Computed values

MoTe3S8 in R-3m
functional: PBEsol+DMFT
largest persistent d-electron local moment in the paramagnet: 1.230 μ_B
largest instantaneous d-electron local moment: 2.122 μ_B
quasi-particle mass in units of the bare band mass: 2.037

Ta₄ZnAlN₂ in #187
functional: HSEsol
density of states within about 0.2 eV of the Fermi energy: 0.300 states/eV per atom

ScZr₄ in #87
functional: PBEsol
formation energy from the elements: 0.02 eV/atom

CaPr₂S₃ in #164
functional: PBEsol
volume per atom: 22.5 Å³ per atom

SrCaSb in #139, at 4 GPa
functional: BEEF-vdW
remark: doubtful: the gap is so narrow that the bands may be crossed or inverted
calculated lowest direct bandgap: 0.110 eV

CdAlBiTe in R3m
functional: r2SCAN
remark: without LO-TO splitting
ω_max(Γ): 297 cm⁻¹

Zn₂Co₂N in #123
functional: r2SCAN
volume per atom: 11.0 Å³ per atom

TlLaSTe in R3m
functional: PBEsol
remark: without LO-TO splitting
ω_max(Γ): 193 cm⁻¹

Ti₂W₂Ru in #139
functional: PET-OMat-S (machine-learned potential)
elastic stiffness coefficient c44: 77.32 GPa
Poisson's ratio from the Hill-averaged bulk and shear moduli: 0.315
speed of sound (longitudinal, polycrystalline): 5.234 km s⁻¹
transverse acoustic velocity v_T in polycrystalline form: 2.721 km s⁻¹
Debye temperature Θ_D from the average sound velocity: 363.4 K

HgGaAlTeSe₃ in #1
functional: r2SCAN
calculated E_gap: 1.55 eV

Ti2RuNiAl2 in P-6m2
functional: SevenNet-l3i5 (machine-learned potential)
remark: without LO-TO splitting
ω_max(Γ): 334 cm⁻¹

BiSb₃Se₄Te₂ in #6
functional: vdW-DF3-opt1
remark: doubtful: the gap is so narrow that the bands may be inverted
reciprocal of the direction-averaged inverse hole effective mass: 0.114 m₀

hafnon (HfSiO₄), -1.5% (001) biaxial strain
functional: OFR2
strain energy E_s: 6.869 meV atom⁻¹
average in-plane normal stress (+ tensile, − compressive): -6.816 GPa

RhPt₂Ga₂ in #164
functional: PBEsol
bulk modulus B: 191 GPa

TaW₄Ru in #164
functional: PBEsol
formation energy from the elements: 0.01 eV/atom

GaO in #44, +1% uniaxial deformation along [010]
functional: r2SCAN
volume per atom: 15.4 Å³ per atom

Ca4TaSbN6 in C2
functional: HSEsol+SOC
reciprocal of the direction-averaged inverse hole effective mass: 0.532 m₀
arithmetic mean of the Voigt and Reuss shear moduli: 51.04 GPa
aggregate Young's modulus Y (VRH): 134.5 GPa
ω_max(Γ) of the simulation cell: 795.3 cm⁻¹
ΔH_mix relative to Ca₂TaN₃ (C2/c) and Ca₂SbN₃ (C2/c): 33.48 meV atom⁻¹
Poisson's ratio from the Hill-averaged bulk and shear moduli: 0.317

Fe₂CoGe in #123
functional: r2SCAN
remark: doubtful
lowest ω_opt(Γ) (< 0 if imaginary): 163.3 cm⁻¹

MoN₂F₄ in #2
functional: vdW-DF2
highest spin moment of any atom: 1.699 μ_B

Sr₅CaO₆ in #12
functional: mBEEF
reciprocal of the direction-averaged inverse hole effective mass: 0.963 m₀

La₂Br₄ICl in #38, under +3.6% shear between [010] and [100]
functional: PBEsol
lowest ω_opt(Γ) (< 0 if imaginary): 49.38 cm⁻¹
mean electronic dielectric constant ε_∞: 4.420
mean long-wavelength refractive index: 2.102

RbO₂Cl in #15
functional: PBEsol
static relative permittivity: 4.4

Fr2AsOCl4F in I4mm
functional: PBEsol
ω_max(Γ) of the simulation cell: 830.4 cm⁻¹
ΔH_mix relative to Fr₂AsOF₅ (I4mm) and Fr₂AsOCl₅ (I4mm): 4.912 meV atom⁻¹

LaCuIn3 in I4mm
functional: WC
density of states within about 0.2 eV of the Fermi energy: 0.345 states/eV per atom